{"compound": "LaBaN₄", "space_group": "No. 5", "method": "DFT (r2SCAN)", "superconducting gap variation across the Fermi surface (r2SCAN, SOC-corrected where applicable) [%]": 46, "intrinsic London penetration depth from r²SCAN, with any correction for spin-orbit coupling [nm]": 52, "intrinsic coherence length ξ0 (r²SCAN, SOC-corrected where applicable) [nm]": 410, "λep⟨(ħω)²⟩ in r²SCAN, including any correction for spin–orbit coupling [meV²]": 820, "logarithmic average phonon frequency ω_log in r2SCAN, including any spin-orbit correction [meV]": 22.0, "Jd (clean limit) [MA/cm²]": 9}
{"compound": "Ti3NbN4", "space_group": "R-3m", "method": "DFT (r2SCAN)", "superconducting gap variation across the Fermi surface (r2SCAN, SOC-corrected where applicable) [%]": 60, "intrinsic London penetration depth from r²SCAN, with any correction for spin-orbit coupling [nm]": 73, "intrinsic coherence length ξ0 (r²SCAN, SOC-corrected where applicable) [nm]": 92, "λep⟨(ħω)²⟩ in r²SCAN, including any correction for spin–orbit coupling [meV²]": 921, "logarithmic average phonon frequency ω_log in r2SCAN, including any spin-orbit correction [meV]": 33.7}
{"compound": "Nb₂ZrC₃", "space_group": "No. 71", "method": "DFT (r2SCAN)", "superconducting gap variation across the Fermi surface (r2SCAN, SOC-corrected where applicable) [%]": 31, "London magnetic penetration depth of the defect-free crystal [nm]": 43, "intrinsic coherence length ξ0 (r²SCAN, SOC-corrected where applicable) [nm]": 62, "λep⟨(ħω)²⟩ in r²SCAN, including any correction for spin–orbit coupling [meV²]": 1253, "logarithmic average phonon frequency ω_log in r2SCAN, including any spin-orbit correction [meV]": 28.1}